First-principles data

## Y2Fe3Os (R-3m)
PBE results
net magnetic moment: 0.90 μB/atom

## HgPd2S3 (P-3m1)
r2SCAN results
net magnetic moment: 0.00 μB/atom

## Cs2WO4 (Pnma)
HSE06 results
net magnetic moment: 0.00 μB/atom

## Ta2CoC2 (Immm)
r2SCAN results
net magnetic moment: 0.05 μB/atom

## CsMgFeSeS2 (Cmcm)
r2SCAN+rVV10 results
net magnetic moment: 0.00 μB/atom

## Ba2HfTe4 (C2/m)
r2SCAN+rVV10 results
net magnetic moment: 0.00 μB/atom

## TlScF6 (R-3)
r2SCAN results
net magnetic moment: 0.00 μB/atom

## Eu2GaTaO6 (P21/c)
PBE results
net magnetic moment: 0.00 μB/atom

## Cs2CrI2Cl2 (Cmce)
PBE results
net magnetic moment: 0.57 μB/atom

## Li2GeN2 (P21/c)
r2SCAN+rVV10 results
net magnetic moment: 0.00 μB/atom

## Mg3Ag2H2 (I4/mmm)
r2SCAN results
net magnetic moment: 0.00 μB/atom

## Li2Eu2Te3 (R-3m)
PBE results
net magnetic moment: 2.00 μB/atom

## KF3 (R-3m)
HSE06 results
net magnetic moment: 0.00 μB/atom

## GdNbN2S (P3m1)
PBE results
net magnetic moment: 0.00 μB/atom

## K4Ta3NbO12 (R-3m)
r2SCAN results
net magnetic moment: 0.00 μB/atom

## Ti4TaN5 (P-6m2)
r2SCAN results
net magnetic moment: 0.00 μB/atom

## K2TiTeO6 (R3)
PBE results
net magnetic moment: 0.00 μB/atom

## CsCrSbAs (I4/mmm)
r2SCAN+rVV10 results
remark: the magnetic order is undecided
net magnetic moment: 0.88 μB/atom

## BCl3 (P63/m)
optB86b-vdW results
net magnetic moment: 0.00 μB/atom

## MnMo2O7 (R-3)
r2SCAN results
net magnetic moment: 0.00 μB/atom

## Na3RhH4 (Cmcm)
r2SCAN results
net magnetic moment: 0.00 μB/atom

## Rb2PdH2 (I4/mmm)
r2SCAN results
net magnetic moment: 0.00 μB/atom

## KAcTc2O6 (Fm-3m)
r2SCAN+rVV10 results
net magnetic moment: 0.00 μB/atom

## MnMoO4 (Cmcm)
PBE results
net magnetic moment: 0.00 μB/atom

## cristobalite-type GeO2 (P41212)
PBE results
net magnetic moment: 0.00 μB/atom

## LaTmS2 (R-3m)
r2SCAN results
remark: 4f moments left out
net magnetic moment: 0.00 μB/atom

## CaCoSi (P4/nmm)
r2SCAN+rVV10 results
net magnetic moment: 0.00 μB/atom

## U6C5As3 (C2/m)
r2SCAN results
net magnetic moment: 0.32 μB/atom

## KCrSe (P4/nmm)
r2SCAN results
net magnetic moment: 0.00 μB/atom

## LiBiTe2 (Fd-3m)
r2SCAN+rVV10 results
net magnetic moment: 0.00 μB/atom

## CaY3N3 (Pm-3m)
r2SCAN results
net magnetic moment: 0.00 μB/atom

## W2Co2SiP (Cmcm)
r2SCAN results
net magnetic moment: 0.00 μB/atom